Calculated properties

formula & case & functional & remark & binding-energy shift ΔE$_{B}$ of the Si 2p3/2 level from that of Si bound to N and 3 C in gaseous (CH3)3SiN(CH3)2 [eV] \\
\hline
α-cristobalite SiO$_{2}$(101) surface with 4.9 single silanol groups per nm² & Si atom (in C3H9OSi; bonded to O and 2 C, and to O of the surface) of the adsorbed product of the step O-SiMe3* + H2O2 → O-SiMe2(OMe)* + H2O (earlier: SiMe3(NMe2) binds at O-H and loses NMe2 as HNMe2), coverage 0.61 per nm² & HSE06 ΔSCF on r²SCAN+rVV10 geometries & not checked against measurements; the product may have lower forms & 1.49 \\